DFT (r2SCAN) predicts that Mn2Rh3Ir2 (space group C2/m) has an average QTAIM atomic volume of Mn of 9.7 Å3, an average QTAIM atomic volume of Rh of 14.6 Å3 and an average QTAIM atomic volume of Ir of 16.7 Å3.
r2SCAN+rVV10 predicts that Li2TiCl6 (space group R-3) has an average QTAIM atomic volume of Li of 3.5 Å3, an average QTAIM atomic volume of Ti of 8.2 Å3 and an average QTAIM atomic volume of Cl of 28.8 Å3.